- hydroxyl-covered (0001) face of alpha-Al2O3 bearing 15.3 bridged OH groups per square nanometre, I atom (bonded to Hf; accepting 2 H bonds from O; one of 4 alike) of intact adsorbed HfI4, surface coverage 0.73 nm⁻²: r2SCAN ΔSCF on r2SCAN+rVV10 geometries (remark: not checked against measurements) EB(I 3d5/2) − EB(I 3d5/2, I bonded to Hf in HfI4 gas) -3.45 eV, initial-state part of BE(I 3d5/2) − BE(3d5/2 of Hf-bonded I in HfI4 gas) -2.61 eV, final-state component ΔE_final of the I 3d5/2 shift from I bonded to Hf in HfI4 gas -0.84 eV